Calculated properties

formula & space group & method & elastic shear modulus [GPa] & Young's modulus [GPa] \\
\hline
Ti$_2$Si & Immm, No. 71 & r2SCAN meta-GGA & 58 & 155 \\
Au$_7$Pd$_3$ & Cm, No. 8 & r2SCAN meta-GGA & 34 & 96 \\
Pt$_2$Ni$_9$W & C2/m, No. 12 & r2SCAN meta-GGA & 97 & 257 \\
ThSrSbS & P4/nmm, No. 129 & r²SCAN+rVV10 & 38 & 96 \\
NiLa$_4$N$_2$ & Cmcm, No. 63 & r2SCAN meta-GGA & 28 & 71 \\
Co2Mn4O11 & C2/c & r²SCAN+U & 149 & 368 \\
Au3GeTe4 & I-42m & r²SCAN+rVV10 & 14 & 40 \\
BaTa18Mo16As4 & P4/mmm & r²SCAN+rVV10 & 78 & 203 \\